Mn2CoZn in P4mm, -0.75% biaxial strain in the (100) plane by PET-OMat-S (machine-learned potential) → cell volume per atom 11.8 Å^3/atom
copper gold iodide Cu$_{3}$AuI$_{4}$ in P$\bar{4}$3m, #215 by N12 → cell volume per atom 28.7 Å^3/atom
Sr-Ir-Ga compound SrIr$_{3}$Ga$_{2}$ in P6/mmm, #191 by PBEsol → cell volume per atom 17.4 Å^3/atom
AlGa3TiO8 in Cm, at 10 GPa by r2SCAN → cell volume per atom 10.2 Å^3/atom
CaIn2S3O in Cm by HSE06 → cell volume per atom 21.2 Å^3/atom
lithium hafnium tungsten oxide Li$_{2}$HfWO$_{6}$ in R$\bar{3}$, #148 by PBEsol → cell volume per atom 10.7 Å^3/atom
nickel cobalt oxide NiCoO$_{2}$ in R$\bar{3}$m, #166, (0001) plane strained biaxially by +1.2% by r2SCAN → cell volume per atom 9.6 Å^3/atom
strontium rhodium arsenide SrRh$_{2}$As$_{2}$ in I4/mmm, #139, +3.6% [001] uniaxial strain by CHGNet 0.3.0 (machine-learned potential) → cell volume per atom 20.6 Å^3/atom